First-principles data

We ran r2SCAN meta-GGA on the (100) surface of PtCoFe in I4mm, no. 107 (5.3 Å thin film) and found that its work function is 4.68 eV.